Simulation summary

At the PET-OMat-S (machine-learned potential) level, silicon substituting for aluminum (SiAl) in cubic LiRhAl₂ (space group Fm3̄m) (1-in-16 replacement) shows a substitution energy of 0.2 eV.
At the SevenNet-0 (machine-learned potential) level, spinel ZnIn₂O₄ shows a shear modulus (Hill average) of 47.90 GPa, a Young's modulus (Hill average) of 128.5 GPa, an elastic constant C11 of 184.3 GPa, an elastic constant C12 of 110.7 GPa, an elastic constant C44 of 57.10 GPa and a Poisson's ratio (Hill average) of 0.342.
At the r2SCAN+D3(BJ) level, BiSbSeTe2 (space group P2/m) (remark: without LO-TO splitting) shows a highest zone-center phonon of 174 cm⁻¹.
According to DFT (PBE), Ge substituting for Si in Ta2Si (space group Ibam) (under -1% of biaxial strain in the (100) plane, 1 in 8) has a density of states within about 0.4 eV of the Fermi level of 0.566 states/eV per atom.
At the DFT (PBE) level, normal spinel CoGa₂O₄ shows a lattice constant a of 8.448 Å. When it is measured, a = 8.307 Å (partly inverse spinel, inversion parameter 0.45).
At the DFT (PBEsol) level, silicon substituting for arsenic (SiAs) (site 3 of 5) in trigonal In₂Ga₄As₅Sb (space group P3m1) (x_Si = 20%) shows a calculated gap between filled and empty levels of 0.000 eV.
At the optB88-vdW level, monoclinic Si₉C₈N (space group Cm) (mid pair) (remark: doubtful: it includes the strain energy of another functional's geometry) shows an interaction energy of the pair (negative for attraction) of 0.041 eV.
At the DFT (PBE) level, a neutral lithium-site vacancy (VLi) in rhombohedral LiHgP (space group R3m) (+3% biaxial strain in the (111) plane, 24-atom supercell) shows a calculated gap between filled and empty levels of 0.000 eV.